First-principles data

We ran LAK on r²SCAN geometries on a Zn atom (neighbours O at 1.94, 1.97, 2.04, 2.18 and 2.26 Å; nearest metal Zn at 2.81 Å; 4.53 Å from the defect) at an O vacancy (charge +1; the missing O was bonded to 1 In, 1 Ga and 1 Zn; nearest metals Ga at 1.9 Å, In at 2.1 Å, Zn at 2.7 Å, Zn at 2.8 Å and Zn at 3.4 Å) in low-density a-InGaZnO4 (ρ = 5.53 g/cm³) (remark: not checked against measurements; a learned potential made the glass; it may ionize in a larger cell; the isotropic part lacks core polarization; this form is never the stable one in HSE06) and found that its ⁶⁷Zn Fermi contact coupling constant is 24.6 MHz, its smallest-magnitude ⁶⁷Zn A-tensor principal component is 23.5 MHz, its intermediate-magnitude ⁶⁷Zn A-tensor principal component is 24.0 MHz and its ⁶⁷Zn hyperfine coupling Azz (largest-magnitude principal value) is 26.5 MHz.